[ωB97M-V//ωB97X-D3(BJ)] the gas-phase dissociation GeCl2(OtBu)⁻ → GeCl(OtBu) + Cl⁻ (remark: not checked against measurements): dissociation energy at 0 K = 1.74 eV
[transition-state theory on PBEsol with r²SCAN+rVV10's prefactor] a single Ge adatom on bare Si(100), with buckled dimers (p(2×2)) (remark: the same calculation in r2SCAN+rVV10 missed its lab check on barriers; probably depends on the cell's size): surface-diffusion hop rate per path, second-lowest-barrier direction, 25 °C = 0.0033 s⁻¹, surface-diffusion hop rate per path, second-lowest-barrier direction, 100 °C = 4.2 s⁻¹, surface-diffusion hop rate per path, second-lowest-barrier direction, 250 °C = 15000 s⁻¹, surface-diffusion hop rate per path, second-lowest-barrier direction, 400 °C = 1.4e+06 s⁻¹
[scalar-relativistic LDA] isolated neutral O–Mn diatomic system, lowest electronic state found, spin-unrestricted (remark: unlike r2SCAN's): difference between the numbers of majority- and minority-spin electrons at 0.4 Å = 1, difference between the numbers of majority- and minority-spin electrons at 1.2 Å = 1
[ωB97M-V without VV10//ωB97X-D3(BJ)] gaseous Au(CO), name: carbonylgold (remark: not checked against measurements): mean static electronic polarizability volume α′ = 9.01 Å³
[r²SCAN+rVV10] methyl-terminated OSG (SiCOH) with Me/Si ≈ 0.67 (Si27C18O45H54 cell), reaction Si-CH3 + HCl → Si-Cl + CH4 of one molecule with one Si-CH3 bond, at one 1.83 Å bond picked for a low transition state, with the attacked Si bonded to 3 O and 1 C, and the leaving C to 3 H and 1 Si at angles of 111°, 111° and 111° to the bond (remark: the glass is a bond-switching model): ΔE_ZPE (free gas + empty glass → pre-reactive complex) = 0.06 eV, zero-point energy correction to the transition-state energy relative to the free gas and the empty glass = 0.07 eV, zero-point vibrational energy correction to ΔE_rxn (from the separated molecule and glass, by-product taken out to the gas phase) = 0.09 eV
[PBE0-D3(BJ)] gas-phase reaction [Y(OSiMe3)3]2 → 2 Y(OSiMe3)3 (remark: not checked against measurements): ΔH_298K of dissociation = 316.9 kJ mol⁻¹, reaction entropy at 298 K and 1 bar = 330 J/(mol K)
[ωB97X-D3(BJ)] gaseous BH2(vinyl)⁺, doublet, cation of: vinylborane: shortest B–H bond length (central atom to ligand) = 1.188 Å, longest B–H distance from the central atom to a ligand = 1.201 Å, distance between the central B atom and a coordinating C atom = 1.538 Å, minimum bond angle θ(C–B–H) = 114 °, max. bond angle C-B-H = 123 °, θ(H–B–H) = 123 °
[r²SCAN-D4//ωB97X-D3(BJ)] LaS → La + S (gas phase) (remark: not checked against measurements; includes a large, rough spin-orbit shift; an atom's spin-orbit lowering may be too small): BDE(0 K) = 5.71 eV
[ωB97X-D3(BJ)] gaseous NiCp(allyl)⁻, doublet, anion of: (allyl)(cyclopentadienyl)nickel: ZPVE = 4.077 eV
[r²SCAN-D4//ωB97X-D3(BJ)] gas-phase ion-pair formation e⁻ + GaMe2(CH2tBu) → GaMe(CH2tBu)⁺ + CH3⁻ + e⁻ (remark: not checked against measurements): minimum energy thermochemically required for the reaction at 0 K = 8.75 eV
[PBEsol] orthorhombic Ni2Si (No. 62), randomly distributed Si vacancies, 12.0 per 100 lattice sites, or 36% of the Si sites (remark: the lattice partly rebuilt itself on relaxing; not fully relaxed): minimum interatomic distance r_min for Si-Si pairs = 2.71 Å, minimum interatomic distance r_min for Si-Ni pairs = 2.16 Å, minimum interatomic distance r_min for Ni-Ni pairs = 2.24 Å
[HSE06 (partly with r²SCAN force constants) + T-matrix and Boltzmann transport] 3C-SiC (F-43m), Mn on Si's site, charge +1, 2 unpaired electrons, no free-carrier scattering, 1e20 defects/cm³ (remark: the same calculation in r2SCAN missed its lab check on dopants that give free carriers; leaves out scattering by the defect's spin or reorientation; from a small supercell, whose images affect the defect strongly): mean phonon-defect scattering rate at 2 THz (mass perturbation only) = 0.065 ns⁻¹, mean phonon-defect scattering rate at 3 THz (mass perturbation only) = 0.39 ns⁻¹, mean phonon-defect scattering rate at 4 THz (mass perturbation only) = 1.6 ns⁻¹, mean phonon-defect scattering rate at 6 THz (mass perturbation only) = 19 ns⁻¹, mean phonon-defect scattering rate at 8 THz (mass perturbation only) = 92 ns⁻¹, mean phonon-defect scattering rate at 12 THz (mass perturbation only) = 40 ns⁻¹
[r²SCAN+rVV10] a-ZrO2, one H2 molecule, at one cell's bottleneck, in a ring of 4 Zr and 4 O atoms, centred 1.55 Å from the nearest atom of the undisturbed glass, closest contact H to O 1.33 Å (remark: not checked against measurements; a learned potential made the glass; for the intact gas, which may also react with the glass): activation energy for permeation, from the gas phase to the top of the easiest path through the glass = 1.64 eV, migration barrier from the lowest-energy site to the highest saddle point on the most favorable path through the glass = 1.61 eV, zero-point vibrational energy correction to the permeation barrier height = 0.16 eV
[harmonic transition-state theory on r²SCAN+rVV10//rev-vdW-DF2] reaction NbH2Cp2* → NbHCp2* + H* on Si-terminated NbSi2(10-12) (remark: the same calculation in rev-vdW-DF2 missed its lab check on barriers): log₁₀ of the forward rate constant kf (s⁻¹) at 200 °C = 8.5, log₁₀ of the forward rate constant kf (s⁻¹) at 300 °C = 9.4, log₁₀ of the forward rate constant kf (s⁻¹) at 400 °C = 10.0, log10 of the reverse rate coefficient in s⁻¹ per surface site at 300 °C, for unit coverages of the reacting species = 9.0
[r²SCAN+rVV10] non-crystalline SiO2 with free OH at an areal density of 1.4 nm⁻², etch step (*O)SiF3 + HF(g) + H2O(g) → *OH + H2O(g) + SiF4(g) (HF breaking the last Si-O back bond, with H2O as the proton's relay; once the site has reacted with 2 HF), at the Si that starts bonded to F at 1.56, F at 1.57, F at 1.58 and O at 1.59 Å, whose 1.59 Å bond breaks, 1.45 nm² cell (remark: one patch of a glass that a learned potential made; one site of one small amorphous model; the saddle covers only a later part of the step; the surface is metastable, as it has a lower form; so low a frequency is only rough): ν_imag(TS) (lower bound) = 105 cm-1
[r²SCAN+rVV10] m-HfO2 (100) slab in vacuum (P21/c, 6 cation layers), with 1 HCl taken up on each face per 27 Å² cell (remark: not checked against measurements): diagonal component of the surface stress tensor along the 5.18 Å cell edge (tension positive) = -0.79 N/m, surface stress τ transverse to the 5.18 Å unit-cell edge (τ > 0 tensile) = -0.83 N/m, shear surface stress along the 5.18 Å cell edge (absolute value) = 0.00 N/m